According to G0W0@ωB97X-D3(BJ)//ωB97X-D3(BJ), gaseous IrI4 (name: iridium tetraiodide) (remark: not checked against measurements) has a binding energy of the occupied level numbered 13 from the HOMO, degenerate sets counted once of 12.4 eV, a binding energy of the occupied level numbered 14 from the HOMO, degenerate sets counted once of 12.5 eV, a binding energy of the occupied level numbered 15 from the HOMO, degenerate sets counted once of 12.6 eV, a binding energy of the occupied level numbered 16 from the HOMO, degenerate sets counted once of 12.7 eV, a binding energy of the occupied level numbered 17 from the HOMO, degenerate sets counted once of 12.8 eV and a binding energy of the occupied level numbered 18 from the HOMO, degenerate sets counted once of 13.1 eV. At the ωB97X-D3(BJ) level, the gas-phase abstraction Ga(CH3)3 + O → Ga(CH2)(CH3)2 + OH shows an entropy change of the reaction at 298 K and 1 bar of 29.7 J/(mol K) and a ZPE correction to ΔH_rxn of -11.0 kJ mol⁻¹. According to HSE06-D3(BJ)//r2SCAN+rVV10 with a ωB97M-V cluster correction, the etch step (*O)3SiF + HCl(g) → (*O)2SiClF + *OH (HCl breaking the Si-O back bond) on α-cristobalite SiO2(101) with a surface NH2 density of 4.9 nm⁻² (in-plane cell area of 1.63 nm²) (remark: not checked against measurements; the surface is metastable, as it has a lower form) has an energy of reaction (infinitely separated reactants to product) of 0.69 eV. According to r2SCAN meta-GGA, a F_O-Y_Zr pair in ordered Hf0.5Zr0.5O2 (space group Pc) (polar orthorhombic, layer-by-layer Hf/Zr ordering on (001), defect charge -2, O site (nearest neighbors: 2 Zr at 2.04–2.16 Å, 1 Hf at 2.13 Å)) has a net atomic charge from Bader analysis for one O atom 3.3 Å from the center of the defect of -1.36 e, a q_Bader(O) averaged over 2 atoms 3.4 Å from the defect center of -1.33 e, a net atomic charge from Bader analysis for one O atom 3.5 Å from the center of the defect of -1.37 e, a net atomic charge from Bader analysis for one Hf atom 3.6 Å from the center of the defect of 2.36 e and a net atomic charge from Bader analysis for one Zr atom 4.2 Å from the center of the defect of 2.48 e. According to r2SCAN meta-GGA, silicon at the coincidence-lattice interface between the (0001) face of Ru and the (001) face of TiN (optimal segregation site, A = 1.01 nm² per solute, coincidence lattice of 16:11 surface meshes, azimuthal rotation 4.3°, TiN strained by 3.1% and -0.2%) (remark: an idealized interface, with no sites tried inside the TiN) has a shortest Si–Ru interatomic distance involving the solute of 2.38 Å, a shortest Si–Ti interatomic distance involving the solute of 2.62 Å, a net atomic charge of the Si solute (Bader) of 0.29 e and a Voronoi polyhedral volume of the Si solute atom of 13.0 Å³. According to r2SCAN+rVV10//rev-vdW-DF2, the sublimation 1/2 In2(C7H16NO2)2(Me)4(s) → InC9H22NO2(g) (C7H16NO2 has SMILES COCCNCC(C)(C)[O-]) (molecular solid, P-1, 2 f.u. per primitive cell, assumed isostructural with the aluminum analogue) (remark: the same calculation in rev-vdW-DF2 missed its lab check on differences between like compounds) has a sublimation energy at 0 K without ZPE of 151.6 kJ mol⁻¹ and a sublimation enthalpy at 298 K, estimated as the static lattice energy magnitude minus 2RT of 146.6 kJ mol⁻¹. At the rev-vdW-DF2 level, the reaction Ru(acac)2(CO)2* → Ru(acac)2(CO)* + CO* on Ru(0001) precovered with 5.0 O per nm² (1.59 nm² cell, acac: acetylacetonate) (remark: this method missed its lab check on clean surfaces' barriers; any barrier to entering the layer is left out) shows a transition-state energy referenced to the vapour-phase reactant of -2.28 eV. According to r2SCAN meta-GGA, Cr_Ni in Ni3Si (space group Pm-3m) (Δμ_i ≤ 0 and vacancy E_f ≥ 0 as the only bounds on the rich limits, no limits from other compounds) (remark: not checked against measurements) has a dissolution energy of Cr from bulk Cr (Ni-rich) of 0.72 eV and a dissolution energy of Cr from bulk Cr (Si-rich) of 0.14 eV. According to ωB97X-D3(BJ), the transition state of the gas-phase protolysis SnCl3I + HI → SnCl2I2 + HCl (singlet path) has a d(Sn–Cl) of the breaking bond of 2.50 Å, a Sn-Cl Mayer bond order (breaking bond) of 0.65, a d(H–I) of the breaking bond of 1.88 Å, a H-I Mayer bond order (breaking bond) of 0.49, a length of the developing tin–iodine bond of 2.92 Å and a forming-bond Sn-I Mayer BO of 0.64. According to PBE0-D3(BJ)/SMD//B3LYP-D4, the aqueous cleavage of the Si-C bond of Si(OH)3-CF3 (a cluster model of a low-k film, as made or after a plasma) by HF (3 further explicit waters, etchant at 1 mol/L, associative path) (remark: this method missed its lab check) has an activation free energy at 25 °C (largest rise from the reactants or any earlier minimum) of 84.6 kJ mol⁻¹ and a log10 k (Eyring, per bond, k in s⁻¹, 25 °C, 1 M etchant) of -2.0. At the HSE06 ΔSCF level, a Si atom (bonded to 3 O at 1.74 to 1.93 Å; 3.2 Å from the defect's centre; 1.1 Å into the amorphous SiO2 from the interface) at an O vacancy with 2 La in place of Hf and Zr beside it (charge -2; 0.8 Å into the orthorhombic Hf0.5Zr0.5O2 from the interface) in a stack of o-Hf0.5Zr0.5O2(100) on a-SiO2 (remark: atoms' shifts narrowly missed their lab check; one small model of the interface; the alloy is an ordered stand-in; the frozen core made Si's shifts 12% too large in test molecules) shows a Si 2p XPS peak shift toward higher binding energy from the average position inside the amorphous SiO2 before the defect is introduced of -2.35 eV. At the r2SCAN-D4 on a saddle from the learned potential OrbMol-v2 level, PtF6 + AlI3 → PtF5I + AlFI2 (gas-phase ligand exchange) (remark: not checked against measurements; DFT didn't confirm this saddle; strong spin-orbit coupling is left out) shows a transition-state electronic energy relative to the separated reactants, triplet path of -172.4 kJ mol⁻¹. At the optB88-vdW//rev-vdW-DF2 level, CH3OH(a) → CH2OH(a) + H(a) on the Mo(110) surface with a preadsorbed oxygen density of 8.0 atoms/nm² (A = 1.12 nm²) (remark: the same calculation in rev-vdW-DF2 missed its lab check on clean surfaces' barriers) shows an activation barrier relative to the adsorbed reactant of 1.26 eV, a reverse activation energy relative to the separately adsorbed products of 1.11 eV and a TS energy shift, covered minus clean surface, gas-referenced of 0.37 eV. According to r2SCAN meta-GGA, the 9 non-hydroxyl O atoms (those within 4 Å of the defect) at interstitial H (charge +1; as a hydroxyl; nearest metals In at 2.5 Å, In at 2.6 Å, In at 2.7 Å, In at 2.8 Å and In at 3.2 Å) in amorphous ternary oxide containing indium and zinc in a mole ratio of 5 to 1 (remark: not checked against measurements; a learned potential made the glass; without the cell's charged background, about 0.2 eV higher per unit of positive charge) has a mean initial-state O 1s core-level shift (CLS) in binding energy vs. the same atoms without the defect of 0.10 eV. According to transition-state theory with Eckart tunneling on ωB97M-V//ωB97X-D3(BJ), the reaction of Ta(CH3O)5 with SiH4 to form Ta(CH3O)4(SiH3) and CH3OH in the gas phase (remark: not checked against measurements) has a base-10 logarithm of the high-pressure-limit probability of reaction per collision at 100 °C of -23.2, a base-10 logarithm of the high-pressure-limit probability of reaction per collision at 200 °C of -19.2, a base-10 logarithm of the high-pressure-limit probability of reaction per collision at 300 °C of -16.6 and a base-10 logarithm of the high-pressure-limit probability of reaction per collision at 400 °C of -14.7. At the HSE06 hybrid DFT level, a Cl_O-F_i pair in baddeleyite (ZrO2) (charge -1, spin 1/2, on the O site with 3 Zr at a mean 2.09 Å, about C1 symmetry, nucleus: O with 4 Zr at 2.12 to 2.27 Å, 2.12 Å from the atom with the most spin) shows a ¹⁷O isotropic hyperfine coupling constant of 1.28 MHz, a uniaxial hyperfine constant b of the oxygen-17 nucleus (A∥ = a + 2b) of -6.29 MHz, a ¹⁷O quadrupole coupling constant of -0.46 MHz, an electric field gradient asymmetry parameter of 0.63, an integrated spin magnetization in the atom's Voronoi volume of 0.065 electrons and a PAW-sphere p spin population of the atom of 0.015 electrons. According to rev-vdW-DF2 on r2SCAN+rVV10 geometries, one Ar atom in Y2Si2O7 in non-crystalline form (lowest-energy site in one cell, centered 2.46 Å from the nearest atom of the pristine glass, shortest contact Ar–O 2.72 Å) (remark: not checked against measurements; a learned potential made the glass; bonds of the glass change) has an incorporation energy relative to the isolated gas species (negative if bound) of 0.83 eV. At the ωB97X-D3(BJ) level, the precursor complex in the gas-phase ligand metathesis of NbI5 with SiH(CH3)3 giving NbHI4 and SiI(CH3)3 (total electron spin 0) shows a r_Si–I (bond formed during the reaction) of 3.83 Å and a Mayer bond order for the silicon–iodine bond established in the course of the reaction of 0.02. According to r2SCAN ΔSCF on r2SCAN+rVV10 geometries, a Cl atom (in Cl3Si; bonded to Si; one of 3 alike) of the adsorbed product of the step O-H* + SiCl4 → O-SiCl3* + HCl on hydroxylated anatase TiO2(001) slab with 4.7 terminally bound OH per nm² of surface (adsorbed at a surface density of 0.78 × 10¹⁴ per cm²) (remark: its lab check passed, but had no case like this; the real surface's full reconstruction is left out; the product may have lower forms) has a Cl 2p3/2 binding energy (referenced to the vacuum level of the adsorbate-free surface, calibrated to one measured line) of 205.58 eV. At the r2SCAN meta-GGA level, Sb-doped diamond (Fd-3m) with [Sb] = 5.5×10²¹ cm⁻³ (3.12 at.% on C sites) (periodic neutral impurities, r2SCAN lattice of the undoped host, spin-orbit coupling neglected) (remark: not checked against measurements; the Fermi level is uncertain) shows an E_F − E_C of 0.546 eV. According to LDA + Kubo-Greenwood on PBEsol geometries, a random distribution of Rh on the Ru sublattice of RuAl (space group Pm-3m) (25.0 defects per 100 lattice sites, i.e. 50% of the Ru sublattice, static lattice, directionally averaged) has a residual (zero-temperature) resistivity of 12.4 μΩ cm and a specific residual resistivity of the defects ρ_0/c of 0.50 μΩ cm per % of sites. According to HSEsol, a Zn_Al-Zn_Al pair in sapphire (Al2O3) (most favourable atomic arrangement for each defect charge) (remark: the spin is unsure; the supercell may bias an open shell's anisotropy; not checked against measurements) has a dE_f/dε_∥ ((001) biaxial strain, tension positive, charge state +1, E_F = E_VBM) of -129 meV/%, a dE_f/dε for uniaxial stress ∥ [100] (ε > 0 in tension, q = +1, E_F = E_VBM, min. over orientations) of -59 meV/% and a formation energy change per unit tensile strain under [100] uniaxial stress, highest value over orientations, q = +1, E_F at the valence band maximum of -35 meV/%. At the r2SCAN meta-GGA level, a freestanding 2.96 nm thick membrane with (101) surface orientation, made of Al3Hf (space group I4/mmm) (D0₂₂ structure, 33 atomic layers, Al-terminated on both faces with the cut 0.90 Å above the next Al layer, 300 K, current along [1-1-1]) (remark: not checked against measurements; partly reconstructed from the ideal cut) shows a ballistic conductance normalised to width of 14.9 G₀/nm, a specific ballistic conductance G_b/A of 0.392 ×10¹⁵ S/m², a conductance per unit cross section relative to bulk in the ballistic limit of 0.808 and a σ/σ_bulk (same constant τ) of 0.669. At the r2SCAN+rVV10//rev-vdW-DF2 level, the reaction TiCl4* → TiCl3* + Cl* on Al-terminated γ-TiAl(110) precovered with 17.5 Al per nm² (A = 1.37 nm²) (remark: the same calculation in rev-vdW-DF2 missed its lab check on clean surfaces' barriers; the energy of spin polarization is rev-vdW-DF2's; DFT didn't follow the whole path; the slab's lower magnetic state isn't used) shows an activation barrier relative to the adsorbed reactant of 0.31 eV, a transition-state energy referenced to the vapour-phase reactant of -0.55 eV and a TS energy shift, covered minus clean surface, gas-referenced of 1.42 eV. At the HSE06 hybrid DFT level, As on Si's site next to S on Si's site in diamond cubic Si (space group Fd-3m) (in its lowest form at each charge) (remark: a charge isn't stable at this strain) shows a ΔE_f at +2% biaxial strain in the (001) plane, lowest-energy defect orientation, q = 0 of -131 meV. According to r2SCAN meta-GGA, an O atom (bonded to 1 In, 1 Ga and 1 Zn; to 1 In, 1 Ga and 2 Zn without the defect; 1.48 Å from the defect) at interstitial H (charge -1; as a hydroxyl; nearest metals Ga at 2.3 Å, Ga at 2.4 Å, In at 2.8 Å, In at 2.8 Å and Zn at 2.9 Å) in amorphous multicomponent oxide with In, Ga and Zn cations in a mole ratio of 1:1:2 (remark: not checked against measurements; a learned potential made the glass; it may ionize in a larger cell; metals trap two of the electrons, and in HSE06 such forms are almost never as stable as charge +1; includes a lasting rearrangement of the glass; without the cell's charged background, about 0.2 eV higher per unit of positive charge; with the core hole its sign may differ) has an initial-state O 1s core-level binding energy shift relative to the O average in the defect-free film of 0.06 eV and an initial-state contribution to the O 1s binding energy shift, referenced to the same atom with no defect present of -0.24 eV. At the r2SCAN+rVV10 level, Fe 3-atom cluster supported on TiN(111) with a complete O layer occupying the next layer of N sites (unreacted with the surface) (remark: this method missed its lab check; rests on an intact structure that is metastable against reacting with the surface; an idealized termination) shows a heaped or upright minus flat-lying energy difference of 0.22 eV. According to GGA-PBEsol, the band of the bend of NH bonded to three Al (the 3rd highest in wavenumber of 4 such; one mode per cell) at the reacting site after the step N-H* + HfCl4 → N-HfCl3* + HCl on (10-10) face of AlN whose topmost Al atoms each carry one NH2 and whose topmost N atoms each carry one H (simulation cell of 0.9 nm²) (remark: not checked against measurements; the product may have lower forms; rough, from few k-points) has a sum of the two in-plane components of the infrared intensity per cell of 110 km/mol. According to RPBE//rev-vdW-DF2, the elementary step cyclo[C(CH3)(SiI3)CHCHCHCH]* → (MeCp)* + SiI3* on Si-terminated (210) HfSi in the b < c < a axis convention (remark: an adsorbate has partly split; it probably has a faster way to split; further bonds break past the saddle) has an activation barrier relative to the adsorbed reactant of 0.24 eV. At the r2SCAN-D4//ωB97X-D3(BJ) level, the reaction of GaH(CH3)2 with H2 to form GaH2(CH3) and CH4 in the gas phase shows a H(products) − H(reactants) at 298 K of -23.1 kJ mol⁻¹. At the r2SCAN meta-GGA level, polar orthorhombic (Pca21) Hf0.5Zr0.5O2 with La on 3.12% of the cation sites and H on 1.56% of the anion sites (stress-free, one quasi-random Zr16Hf15LaO63H cell, uniform polarization reversal with oxygen crossing the cation planes, through Pbcm) (remark: not checked against measurements) shows a polarization reversal barrier of 157.1 meV per formula unit, an E_reversed − E_initial (dopants fixed in place) of 1.0 meV per formula unit and a c-axis spontaneous polarization, half the polarization change on switching of 67.9 μC/cm². According to HSE06 hybrid DFT, Al_Ge in α-quartz GeO2 (charge 0, spin 1/2, about C1 symmetry, nucleus: Ge with 4 O at 1.71 to 1.75 Å, 3.48 Å from the atom with the most spin) (remark: HSE06, which gave the structure, may spread the hole too far; the isotropic part lacks core polarization) has a ⁷³Ge Fermi contact hyperfine interaction of 0.84 MHz and a b(⁷³Ge) (hyperfine tensor with A∥ = a + 2b) of -0.06 MHz.